r2SCAN gives the Σ9 (221) symmetric tilt grain boundary about the [1$\bar{1}$0] axis in CsCl-type RuAl with Cu in place of Al (solute coverage of 1.25 nm⁻²) (remark: not checked against measurements) an E$_{seg}$ at the most stable site vs. the same site type in bulk RuAl (negative if bound) of -0.37 eV.